| Formula | Symmetry | System | Functional | Remark | Result |
|---|---|---|---|---|---|
| orthorhombic ordered Sn0.5Si0.5O2 | #17 | - | PBEsol | - | lowest zone-center optical phonon frequency (negative if imaginary) -27.25 cm⁻¹; mean high-frequency relative permittivity 2.692; zero-frequency electronic refractive index (directional average) 1.641 |
| orthorhombic AgCu3Al4 | #65 | - | MACE-MPA-0 (machine-learned potential) | - | lowest zone-center optical phonon frequency (negative if imaginary) 41.34 cm⁻¹ |
| orthorhombic GeS2 | #72 | - | LDA | - | lowest zone-center optical phonon frequency (negative if imaginary) 83.16 cm⁻¹ |
| rhombohedral TeS2 | #166 | -3% (0001) biaxial strain | PET-OMAD-S+D3(BJ) (machine-learned potential) | doubtful: it relaxed to a cell whose proportions differ from the given one's by over 8% | lowest zone-center optical phonon frequency (negative if imaginary) 127.3 cm⁻¹ |
| orthorhombic K2PdF3Br | #38 | - | r²SCAN | - | lowest zone-center optical phonon frequency (negative if imaginary) 39.16 cm⁻¹ |
| tetragonal AgInSiSe4 | #82 | - | PET-MAD-S 1.6 (machine-learned potential) | - | lowest zone-center optical phonon frequency (negative if imaginary) 41.12 cm⁻¹ |
| tetragonal ScZnIn2 | #123 | - | PET-OMat-S (machine-learned potential) | - | lowest zone-center optical phonon frequency (negative if imaginary) 79.39 cm⁻¹ |
| orthorhombic V4WFe | #65 | - | PBEsol | - | lowest zone-center optical phonon frequency (negative if imaginary) 180.2 cm⁻¹ |